DFT results

hybrid DFT (HSE06) predicts that chlorine at the selenium position in chalcopyrite CuBSe2 [I-42d, #122] (1 in 16) (remark: doubtful: it includes the strain energy of another functional's geometry) has a substitutional energy of 1.3 eV. DFT (PBEsol) predicts that hafnium at the yttrium position in YCuSe2 [P2_1/c, #14] (1 in 8) has a substitutional energy of 2.5 eV. DFT (PBEsol) gives tungsten at the magnesium position in ilmenite-type MgGeO3 (1 in 8) a substitutional energy of 7.3 eV. PET-MAD-S 1.6 (machine-learned potential) gives phosphorus at the nitrogen position (next to 3 Mo and 2 Zr) in ZrMoN2 [P-6m2, #187] (1 in 16) a substitutional energy of 1.1 eV. vdW-DF2 gives thallium at the rubidium position in RbCu2I3 [Pnma, #62] (1 in 8) (remark: doubtful: it includes the strain energy of another functional's geometry) a substitutional energy of 1.9 eV. OFR2 gives Pd substituting for Ni in Ti3Ni4Ge2Si2 [C2/m] (1 in 12) (remark: doubtful: it includes the strain energy of another functional's geometry) a substitutional energy of 0.4 eV. r2SCAN+D3(BJ)-ATM gives Ge substituting for C in Si2C [I41/amd] (1 in 10) a substitutional energy of 0.7 eV. r2SCAN+D3(BJ) predicts that cesium at the rubidium position in Rb2Ag2ZrSe2Te2 [C2, #5] (1 in 8) (remark: doubtful: it includes the strain energy of another functional's geometry) has a substitutional energy of -0.1 eV. DFT (r2SCAN) gives lead at the arsenic position (next to 3 Hf and 3 Ta) in HfTa3C2As2 [P3m1, #156] (1 in 8) a substitutional energy of 2.8 eV. rMS-RPBEl gives bismuth at the hafnium position (4-fold site) in Hf3Ge2 [P4/mbm, #127] (1 in 18) (remark: doubtful: it includes the strain energy of another functional's geometry) a substitutional energy of 2.6 eV. MACE-MPA-0 (machine-learned potential) gives gallium at the antimony position (8-fold site) in La3TiSb5 [P6_3/mcm, #193] (1 in 20) a substitutional energy of 0.9 eV. optPBE-vdW predicts that gallium at the tin position in Ag6InSn [P-6m2, #187] (1 in 6) has a substitutional energy of 0.0 eV. hybrid DFT (HSE06) gives bismuth at the phosphorus position in TaP [I4_1md, #109] (1 in 18) (remark: doubtful: it includes the strain energy of another functional's geometry) a substitutional energy of 4.6 eV. DFT (r2SCAN) predicts that phosphorus at the nitrogen position (site 1 of 4) in GaAl2N3 [C2/m, #12] (1 in 18) has a substitutional energy of 5.4 eV. DFT (r2SCAN) predicts that phosphorus at the germanium position (site 9 of 12) in SnGe12Si3 [Pm, #6] (1 in 24) has a substitutional energy of 0.5 eV. DFT (r2SCAN) gives silicon at the phosphorus position (site 2 of 3) in In5GaP6 [P1, #1] (1 in 18) a substitutional energy of 1.9 eV.